Formula, Symmetry, System, Method, Remark, Result
phosphorus–zirconium neutral-atom pair in isolation, -, "lowest potential curve found, separated-atom asymptote set to zero", scalar-relativistic Hartree-Fock, not checked against measurements, interaction energy at a separation of 1.1 Å 76.96 eV; interaction energy at a separation of 1.2 Å 50.36 eV; interaction energy at a separation of 1.3 Å 33.26 eV; interaction energy at a separation of 1.4 Å 21.67 eV; interaction energy at a separation of 1.5 Å 14.07 eV; interaction energy at a separation of 1.6 Å 8.789 eV
"clean TiN(100) vs. amorphous Si3N4 (4.3 NH2/nm², 4.3 NH/nm²)", -, "initial uptake of tricarbonyl(2,3-dimethylbutadiene)ruthenium after the inhibitor trimethoxy(propyl)silane (100 Pa; a layer with a one-molecule gap in each cell wherever it stays), partial pressure of the precursor: 10 Pa", transition-state theory on optB88-vdW//r2SCAN+rVV10 (no better than guessing on published processes), "r2SCAN+rVV10 missed its lab check on sticking probabilities; first steps on ideal surfaces, not a film's selectivity; one patch of a glass that a learned potential made; the limits are for a further step that takes 1 s or no time; the slab has a lower form; this approach missed its lab check on selectivity", "log₁₀ of uptake rate on TiN(100) over Si3N4 (lower limit, 150 °C) 12.5; upper bound on log10(r_TiN(100)/r_Si3N4) at 150 °C 14.2"
AuAl2, "Fm-3m, cubic", "V_Al–O complex, O–Al coordination number 3, V_Al rearranged to V_Au + Au_Al", DFT-r2SCAN, -, "lowest of the three local vibrational mode energies of O (host atoms fixed) 30 meV; O vibrational energy ħω (middle of three modes, frozen host lattice) 60 meV; highest vibrational mode energy ħω of O (host atoms fixed) 61 meV"
rutile cell of 8 TiO2 formula units in which hafnium replaces 1 of the titanium atoms, -, "(101) epi layer, fully strained to MoO2, sp. gr. P1, ideal rutile a, b, c axes, single domain at 0 K, fixed-strain boundary conditions", DFT-PBEsol, "the same calculation in r2SCAN+rVV10 missed its lab check; for one orientation of the dopants; the cell is polar, so this may be a frozen ferroelectric's response; undoped rutile TiO2 comes out much too soft", smallest principal component of the static permittivity tensor 61.8; intermediate principal component of the diagonalized static dielectric tensor 141; static dielectric constant εs (largest principal component) 185
aqueous oxidation of the Si-Si bond of Si(GeH3)(SiH3)(OH)-SiH3 (a cluster model of SiGe) by HO2⁻, -, "microsolvated by 3 additional H2O, c(etchant) = 1 mol/L, oxidation in multiple steps", LC-ωPBE-D3(BJ)/SMD//B3LYP-D4, this method missed its lab check; the change with temperature is unreliable, "log₁₀(k_TST/s⁻¹) per bond (80 °C, [etchant] = 1 M) 4.7"
β-Si3N4, -, "defect pair of a substitutional B impurity at the Si site and a missing N atom, charge 0, Cs symmetry, atom: the defect's B, with 3 N as neighbours", DFT-r2SCAN, -, largest eigenvalue of the on-site force-constant matrix (all other atoms held fixed) 38.0 eV/Å²; self-force constant along the middle principal axis with the rest of the lattice frozen 33.4 eV/Å²; self-force constant along the softest principal axis with the rest of the lattice frozen 14.1 eV/Å²
gas-phase reaction As(OEt)3 + NH3 → As(NH2)(OEt)2 + EtOH, -, -, transition-state theory on PBE0-D3(BJ), not checked against measurements; the barrier from the reactants' complex may be much higher, "lg(k′/s⁻¹) at 200 °C and 100 Pa coreactant partial pressure, pseudo-first-order -7.1; lg(k′/s⁻¹) at 300 °C and 100 Pa coreactant partial pressure, pseudo-first-order -5.5; lg(k′/s⁻¹) at 400 °C and 100 Pa coreactant partial pressure, pseudo-first-order -4.4"
Na single atom on divacancy-defective freestanding h-BN monolayer, -, -, HSE06+rVV10 on r2SCAN+rVV10 geometries, not checked against measurements; leaving the opening costs more, cross-layer diffusion barrier starting at the landing site 2.18 eV
V_O with added S near the a-Al2O3/a-In3GaZn2O8 interface, -, 0.4 Å into the a-In3GaZn2O8 from interface 1, HISS, one site in one model; one charge is only metastable; the glass itself may hold the carrier; includes a wider rearrangement of the stack; the same calculation in HSE06 missed its lab check, defect level (+2/+1) above EV of a-In3GaZn2O8 3.59 eV
reduced-density amorphous InGaZnO4 (ρ = 5.53 g cm⁻³), -, "In atom (neighbours O at 2.03, 2.07, 2.17, 2.18 and 2.23 Å; nearest metal Ga at 2.94 Å; 2.26 Å from the defect) at an O vacancy (charge +1; the missing O was bonded to 3 In and 1 Ga; nearest metals Ga at 1.8 Å, In at 2.3 Å, In at 2.5 Å, In at 2.7 Å and Ga at 3.3 Å)", LAK on r2SCAN geometries, not checked against measurements; a learned potential made the glass; the isotropic part lacks core polarization; this form is never the stable one in HSE06, a_iso(¹¹⁵In) -44.5 MHz; weakest principal hyperfine coupling to the indium-115 nucleus -29.1 MHz; intermediate-magnitude principal value of the ¹¹⁵In hyperfine tensor -51.0 MHz; ¹¹⁵In hyperfine coupling tensor principal component (largest in magnitude) -53.3 MHz
monoclinic HfO2, P21/c, "Mo on Hf's site, charge -2, spin 1, about C1 symmetry, nucleus: O with 2 Hf at 2.01 to 2.03 Å and 1 Mo at 2.06 Å, 2.06 Å from the atom with the most spin", DFT-HSE06, this charge is never the stable one, a_iso(¹⁷O) 0.17 MHz; ¹⁷O axial hyperfine parameter b with A∥ = a + 2b 2.81 MHz; electric quadrupole interaction constant eQV_zz/h of O-17 1.46 MHz; asymmetry of the EFG tensor 0.64; Voronoi spin population of the atom 0.076 electrons; atomic p spin population ρp (PAW sphere) 0.026 electrons
"e + CClBrI → Cl + CBrI+ + 2e (dissociative ionization, gas phase)", -, -, ωB97M-V//ωB97X-D3(BJ), not checked against measurements, thermodynamic threshold (T = 0 K) 11.55 eV
Al, Fm-3m, Nb on Al's site at the intrinsic stacking fault on (111), RPBE on rescaled r2SCAN geometries (VASP), not checked against measurements; the reference site may not be converged, segregation energy at the site closest to the fault plane (negative = bound) -0.059 eV
a-In–Ga–Zn–O with cation ratio In:Ga:Zn = 1:4:1, -, "In atom (bonded to 5 O; 3.11 Å from the defect) at an O vacancy holding two H (charge +2; as one H on metal and a hydroxyl; the missing O was bonded to 3 Ga; nearest metals Ga at 1.8 Å, Ga at 2.4 Å, Ga at 2.8 Å, Ga at 2.9 Å and Ga at 3.1 Å)", HSE06 on r2SCAN geometries, "such values missed their lab check, which had only other elements; a learned potential made the glass", ¹¹⁵In C_Q 397 MHz
"F-adsorbed Cu(111) (θ = 27.3 F/nm², initially adsorbate-free surface)", -, "removal of one surface atom as CuF(g), A = 0.66 nm² per surface cell", RPBE//r2SCAN+rVV10, "not checked against measurements; a rebuilt layer, which a real surface needn't reach; an upper bound", "removal energy at the easiest site found, with any ligands taken from the surface 2.31 eV"
In2O3 (amorphous), -, "mean spectrum of 8 random O atoms, quenched sample no. 1, free of defects, convolved with a 1 eV broadening function, energies calibrated on the observed peak of ZnO", r2SCAN with a full core hole, not checked against measurements; a learned potential made the glass, O K-edge absorption intensity at the top of peak 1 of 2 (as a cross section) 1.06 Mb; maximum cross-section σ_max of O K-edge absorption peak 2 of 2 0.74 Mb
"hydroxylated α-Al2O3(0001), with 15.3 bridging OH per nm²", -, "reaction Ru(chd)(CO)3 → Ru(chd)(CO)2* + CO (neutral ligand's displacement; chd = 1,3-cyclohexadiene), 1.37 nm² cell", r2SCAN+rVV10, the saddle may be that of another motion, TS distance between the Ru and O atoms that become bonded 2.26 angstrom; transition-state interatomic distance of the Ru–C bond broken in the reaction 3.24 angstrom; lower bound on the imaginary mode frequency at the first-order saddle point 51 cm^-1
a-In–Ga–Zn–O with cation ratio In:Ga:Zn = 3:2:1, -, "O atom (bonded to 1 In, 1 Ga and 1 Zn; to 2 In, 1 Ga and 1 Zn without the defect; 3.35 Å from the defect) at interstitial H (charge -1; as H on metal; nearest metals In at 1.7 Å, Zn at 2.8 Å, In at 3.1 Å, Ga at 3.2 Å and Ga at 3.2 Å)", HSE06 on r2SCAN geometries, "such values missed their lab check; a learned potential made the glass; usually not the lowest form at this charge; the sign means little, as η is near 1", ¹⁷O quadrupolar coupling constant C_Q -3.28 MHz
3C-SiC, "F-43m, cubic", "substitutional Rh impurity at the Si site, q = +1, defect density 1×10²⁰ cm⁻³, without phonon-carrier scattering", PBEsol (partly with r2SCAN force constants) + T-matrix and Boltzmann transport, "the same calculation in r2SCAN missed its lab check on dopants that give free carriers; may not be converged in the phonon mesh; from a small supercell, whose images affect the defect strongly", lattice thermal conductivity at 300 K with defect scattering from the mass difference only 206 W/mK
anatase TiO2 co-doped with 2 Ga and 2 Ta on Ti sites per 8 formula units, -, "fully optimized lattice, most stable atomic arrangement found", HSE06 on r2SCAN+rVV10 geometries, the same calculation in r2SCAN+rVV10 missed its lab check; these methods wrongly put other TiO2 phases below rutile, relative energy (rutile = 0) -62.4 meV per formula unit
wurtzite GaN doped with 25% Sc on the cation sites, -, "biaxially strained (0%) (0001) film, single Ga36Sc12N48 SQS, coherent polarization reversal through the layered hexagonal phase", HSE06 on r2SCAN+rVV10 geometries, not checked against measurements, barrier height for polarization switching 392.1 meV per formula unit
a-In–Ga–Zn–O with cation ratio In:Ga:Zn = 1:3:6, -, "O atom (bonded to 1 Ga and 3 Zn at 1.92 to 2.11 Å), undefected host, quenched structure no. 2", DFT-r2SCAN, such values missed their lab check; a learned potential made the glass, ¹⁷O quadrupolar coupling constant C_Q 3.43 MHz; asymmetry ηQ of the quadrupole coupling tensor 0.74
single Ag atom on free-standing monolayer 1H-WSe2 with a single W vacancy, -, at the transition state for crossing the sheet, r2SCAN+rVV10, -, height above the mid-plane of the sheet -0.15 angstrom; Bader charge on the Ag atom 0.34 e; site-projected moment of Ag (Hirshfeld scheme) 0.04 μB; total magnetic moment 1 μB; shortest Ag–Se distance d_min 2.65 angstrom; shortest Ag–W distance d_min 3.20 angstrom
SiGe, "F-43m, cubic", "Si knock-on, PKA bonded to 4 Ge, 144-atom supercell, T = 0 K, recoil about 3° off [100] and 53° from the direction to a bonded neighbor, impact parameter 1.8 Å with the Ge atom 4.2 Å ahead, single trajectory at a PKA energy of 18.8 eV", r2SCAN molecular dynamics, -, E_kin of the PKA at 3.99 fs 17.55 eV; E_kin of the PKA at 5.01 fs 16.91 eV; E_kin of the PKA at 8.22 fs 14.63 eV; E_kin of the PKA at 11.67 fs 12.56 eV; E_kin of the PKA at 16.65 fs 11.34 eV; E_kin of the PKA at 24.25 fs 11.50 eV
electron-impact ion-pair formation from gas-phase H2O giving H⁺ and OH⁻, -, -, PBE0-D3(BJ)//ωB97X-D3(BJ), not checked against measurements, thermodynamic threshold (T = 0 K) 16.93 eV
gaseous Sn(acac)⁻, -, "triplet, anion of: (acetylacetonato)tin", ωB97X-D3(BJ), a ground state's spin is unsure, ZPE correction 2.986 eV
zinc-blende InP, F-43m, "Ga on In's site, neutral, 1e20 defects/cm³", PBEsol (partly with r2SCAN force constants) + T-matrix and Boltzmann transport, the same calculation in r2SCAN missed its lab check, κL at 200 K 49.0 W/mK; κL at 400 K 24.1 W/mK; κL at 600 K 14.9 W/mK
gaseous InMe(NiPr2), -, name: (diisopropylamido)(methyl)indium, ωB97X-D3(BJ), -, centre-to-ligand In–C distance 2.192 angstrom; In–N distance 2.059 angstrom; angle C-In-N 119 deg
the gas-phase protolysis NbCl5 + CH3CH(CH3)OH → Nb(CH3CH(CH3)O)Cl4 + HCl, -, -, ωB97X-D3(BJ), -, entropy of the singlet transition state relative to the separated reactants at 298 K and 1 bar -177.6 J/(mol K); ZPE contribution to ΔH‡ relative to the separated reactants on the singlet surface -9.6 kJ mol⁻¹
clean Ge(001) 2×1, -, "reaction SiHCl3(g) → SiHCl2* + Cl* (dissociative adsorption; the two halves go to the two atoms of one dimer) at whichever two nearby dimer atoms give the lowest path (bare Ge and bare Ge), lateral cell area of 2.56 nm²", RPBE//r2SCAN+rVV10, r2SCAN+rVV10 missed its lab check on barriers, "transition-state energy relative to the adsorbed state 0.42 eV; ETS relative to separated reactants 0.67 eV; reverse reaction barrier 1.32 eV; overall barrier height, largest energy difference between any state and a later, higher one 0.67 eV"
MoO2I2, "C2/c, monoclinic", -, RPBE//rev-vdW-DF2, not checked against measurements; has imaginary modes; its phonons are doubtful, "harmonic-approximation Gibbs energy of formation, T = 200 °C, references solid Mo, p(O2) = 1 bar and p(I2) = 1 bar -0.707 eV atom⁻¹; harmonic-approximation Gibbs energy of formation, T = 300 °C, references solid Mo, p(O2) = 1 bar and p(I2) = 1 bar -0.641 eV atom⁻¹; harmonic-approximation Gibbs energy of formation, T = 400 °C, references solid Mo, p(O2) = 1 bar and p(I2) = 1 bar -0.576 eV atom⁻¹"
sublimation La2(C4H14NSi2)6(s) → La2(C4H14NSi2)6(g) (C4H14NSi2 has SMILES C[SiH](C)[N-][SiH](C)C), -, "molecular solid, P-1, 2 f.u. per primitive cell", PBE0-D4//rev-vdW-DF2, the same calculation in rev-vdW-DF2 missed its lab check on differences between like compounds, static sublimation energy without vibrational contributions 172.6 kJ mol⁻¹; Δ_subH at 298 K 170.5 kJ mol⁻¹; D4 dispersion contribution to the static sublimation energy 213.9 kJ mol⁻¹